| Formula | Space group | Functional | Result |
|---|---|---|---|
| PbTi8Si15O48 | P1 | r²SCANh | D_calc 3.49 g/cm^3; formation energy with respect to competing phases 51 meV per atom |
| Y3Pd2 (21-31) surface | R-3 | r²SCAN | work function Φ 3.3 eV |